a mean-field microkinetic model on r2SCAN+rVV10//rev-vdW-DF2 (worse than guessing on published processes) run on thermal ALD of Ni2Al3 on its own Al-terminated (10-11) facet with Ni(iPr2DAD)2 in the first half-cycle and Al(CH3)3 in the second, doses: 10 Pa for 2 s then 100 Pa for 10 s, with 5 s purges, iPr-dad: 1,4-diisopropyl-1,4-diazabutadiene (remark: this model missed its lab check; the precursor already loosens a ligand as it lands; the model has no sink for the precursor's carbon, so any that stays limits growth; saturation is unsure, as dense layers rebuild the surface; no growth of Ni2Al3, with solid AlN favoured; that may be false, as this functional puts deposition too far uphill) finished: net Al growth per cycle (100 °C) = 0.00 atoms/nm², net Ni growth per cycle (100 °C) = 0.00 atoms/nm²
a mean-field microkinetic model on optB88-vdW//rev-vdW-DF2 (worse than guessing on published processes) run on thermal ALD of CuAl on Al/Cu-terminated η2-CuAl(001) (axes b < c < a) from Cu(acac)2, then Al(CH3)2Cl, then H2, doses: 10 Pa for 2 s then 100 Pa for 10 s then 100 Pa for 10 s, with 5 s purges, acac: acetylacetonate (remark: this model missed its lab check; growth from the precursor alone may be false; the precursor already loosens a ligand as it lands; the model has no sink for the precursor's carbon, so any that stays limits growth; saturation is unsure, as dense layers rebuild the surface; no growth of CuAl, with solid Al2O3 favoured; that may be false, as this functional puts deposition too far uphill; not yet steady) finished: net Al growth per cycle (300 °C) = 0.0082 atoms/nm², net Cu growth per cycle (300 °C) = 0.014 atoms/nm²
a mean-field microkinetic model on RPBE//rev-vdW-DF2 (worse than guessing on published processes) run on thermal ALD of CuAl2 on Al-terminated θ-CuAl2(001) from [Cu(iPr-amd)]2, then Al(C2H5)3, doses: 10 Pa for 2 s then 100 Pa for 10 s, with 5 s purges, iPr-amd: N,N'-diisopropylacetamidinate (remark: this model missed its lab check; the precursor already loosens a ligand as it lands; the model has no sink for the precursor's carbon, so any that stays limits growth; saturation is unsure, as dense layers rebuild the surface; no growth of CuAl2, with solid AlN favoured; that may be false, as this functional puts deposition too far uphill) finished: net Al growth per cycle (400 °C) = 0.015 atoms/nm², net Cu growth per cycle (400 °C) = 0.00 atoms/nm²
a mean-field microkinetic model on optB88-vdW//rev-vdW-DF2 (worse than guessing on published processes) run on thermal ALD of RuAl on Al/Ru-terminated RuAl(110) from Ru(chd)(CO)3, then Al(CH3CH(CH2)CH3)3, doses: 10 Pa for 2 s then 100 Pa for 10 s, with 5 s purges, chd: 1,3-cyclohexadiene (remark: this model missed its lab check; growth from the precursor alone may be false; the model has no sink for the precursor's carbon, so any that stays limits growth; no growth of RuAl, with solid C favoured; that may be false, as this functional puts deposition too far uphill; the precursor alone deposits more if its residues can form a compound) finished: net Al growth per cycle (300 °C) = 0.00 atoms/nm², net Ru growth per cycle (300 °C) = 0.00 atoms/nm²
a mean-field microkinetic model on r2SCAN+rVV10//rev-vdW-DF2 (worse than guessing on published processes) run on thermal ALD of TiAl on Al-terminated γ-TiAl(110) from Ti(N(CH3)2)3Cp, then Al(C2H5)3, doses: 10 Pa for 2 s then 100 Pa for 10 s, with 5 s purges (remark: this model missed its lab check; the model has no sink for the precursor's carbon, so any that stays limits growth; the slab's lower magnetic state isn't used; no growth of TiAl, with solid TiC favoured; that may be false, as this functional puts deposition too far uphill) finished: net Al growth per cycle (200 °C) = 0.038 atoms/nm², net Ti growth per cycle (200 °C) = 0.00 atoms/nm²
a mean-field microkinetic model on optB88-vdW//rev-vdW-DF2 (worse than guessing on published processes) run on Al-terminated D023-ZrAl3(110) under thermal ALD of ZrAl3 with ZrCl4 and Al(C2H5)3 pulses in that sequence, doses: 10 Pa for 2 s then 100 Pa for 10 s, with 5 s purges (remark: this model missed its lab check; growth, with solid C favoured; the co-reactant alone keeps depositing its own metal) finished: net Al growth per cycle (300 °C) = 3.9 atoms/nm², net Zr growth per cycle (300 °C) = 1.3 atoms/nm²
a mean-field microkinetic model on r2SCAN+rVV10//rev-vdW-DF2 (worse than guessing on published processes) run on thermal ALD of NiAl on Al-terminated NiAl(100) using Ni(CH2CHCH2)Cp, AlI3 and H2 dosed in that order, doses: 10 Pa for 2 s then 100 Pa for 10 s then 100 Pa for 10 s, with 5 s purges (remark: this model missed its lab check; growth from the precursor alone may be false; the precursor already loosens a ligand as it lands; the model has no sink for the precursor's carbon, so any that stays limits growth; no growth of NiAl, with solid C favoured; that may be false, as this functional puts deposition too far uphill) finished: net Al growth per cycle (200 °C) = 0.00 atoms/nm², net Ni growth per cycle (200 °C) = 0.00 atoms/nm²
a mean-field microkinetic model on r2SCAN+rVV10//rev-vdW-DF2 (worse than guessing on published processes) run on thermal ALD of Al3Ti on Al-terminated Al3Ti(110) from Ti(CH3)2Cp2, then Al(N(CH3)2)3, then H2, doses: 10 Pa for 2 s then 100 Pa for 10 s then 100 Pa for 10 s, with 5 s purges (remark: this model missed its lab check; the model has no sink for the precursor's carbon, so any that stays limits growth; saturation is unsure, as dense layers rebuild the surface; no growth of Al3Ti, with solid AlN favoured; that may be false, as this functional puts deposition too far uphill; not yet steady) finished: net Al growth per cycle (300 °C) = 0.73 atoms/nm²
a mean-field microkinetic model on r2SCAN+rVV10//rev-vdW-DF2 (worse than guessing on published processes) run on Sc(acac)3/purge/Al(CH3)3/purge/H2/purge sequence for thermal ALD of Al3Sc on Al/Sc-terminated Al3Sc(111), doses: 10 Pa for 2 s then 100 Pa for 10 s then 100 Pa for 10 s, with 5 s purges, acac: acetylacetonate (remark: this model missed its lab check; the model has no sink for the precursor's carbon, so any that stays limits growth; saturation is unsure, as dense layers rebuild the surface; the cycles deposit an excess of the co-reactant's metal, with solid Al2O3 favoured; the co-reactant alone keeps depositing its own metal) finished: net Al growth per cycle (400 °C) = 70 atoms/nm², net Sc growth per cycle (400 °C) = 0.00 atoms/nm²
a mean-field microkinetic model on optB88-vdW//rev-vdW-DF2 (worse than guessing on published processes) run on thermal ALD of RhAl on Al/Rh-terminated RhAl(110) from RhCp(CO)2, then Al(C2H5)3, doses: 10 Pa for 2 s then 100 Pa for 10 s, with 5 s purges (remark: this model missed its lab check; the model has no sink for the precursor's carbon, so any that stays limits growth; no growth of RhAl; that may be false, as this functional puts deposition too far uphill) finished: net Al growth per cycle (100 °C) = 0.00 atoms/nm², net Rh growth per cycle (100 °C) = 0.00 atoms/nm²